Calculated properties

Within r2SCAN, LaMg2Ge in P4/mmm is found to have a K0 of 49 GPa.
Within r2SCAN+rVV10, monoclinic K3Pr2YS6 in #12 is found to have an Y–S nearest-neighbor distance of 2.78 angstrom, a Pr–S nearest-neighbor distance of 2.87 angstrom and a K–S nearest-neighbor distance of 3.17 angstrom.
Within r2SCAN, CuCrZrSe4 in Imma is found to have a Se 4p-band center vs. VBM (occupied states) of -3.37 eV.
Within r2SCAN+U, SrMn4O8 in C2/m is found to have an energy separation between the spin-up and spin-down valence band maxima of 1.59 eV and an opposite-spin CBM relative to the overall CBM of 0.63 eV.
tetragonal Fe3Ir2Pt in #123 was studied in r2SCAN, where its elastic constant C11 equals 410 GPa, its elastic constant C12 equals 82.3 GPa, its elastic constant C13 equals 206 GPa, its elastic constant C33 equals 326 GPa, its elastic constant C44 equals 150 GPa and its elastic constant C66 equals 88.4 GPa.
tetragonal TiTaPdPt in #99 was studied in r2SCAN, where its perceptual lightness L* equals 79, its colour parameter a* equals -3, its b* equals 4 and its chroma (C*ab) equals 4.
triclinic CsHgHfTe3 in #2 was studied in r2SCAN+rVV10, where its mean Bader basin volume V_Bader of Cs equals 39.3 Å3, its mean Bader basin volume V_Bader of Hg equals 30.4 Å3, its mean Bader basin volume V_Bader of Hf equals 15.2 Å3 and its mean Bader basin volume V_Bader of Te equals 44.3 Å3.
Within r2SCAN, trigonal MnTi3S6 in #163 is found to have a mean atomic volume of 18.3 Å³/atom.
Within r2SCAN, cubic ScCo4Sn in #216 is found to have a density of states at the Fermi energy of 0.94 per eV per atom.
Within r2SCAN, Ca3CuAl3Si2 in P-62m is found to have a real relative permittivity (n² − k²) at 633 nm of -0.25 and an imaginary relative permittivity (2nk) at 633 nm of 30.
Within r2SCAN, orthorhombic TiW in #59 is found to have an occupation n_3d per Ti atom of 2.9, a centroid of the occupied Ti 3d PDOS (EF = 0) of -1.29 eV, an occupation n_5d per W atom of 5.1 and a centroid of the occupied W 5d PDOS (EF = 0) of -2.16 eV.
orthorhombic SrCaAgGa in #38 was studied in r2SCAN, where its ωp equals 3.87 eV, its RMS Fermi velocity equals 4.28 ×10⁵ m/s, its product of electrical resistivity ρ and carrier mean free path λ equals 16.4 ×10⁻¹⁶ Ω m², its lowest free-carrier plasma energy equals 2.74 eV, its ωp,max equals 4.72 eV and its resistivity scaling figure of merit ρλ for the best axis equals 11.2 ×10⁻¹⁶ Ω m².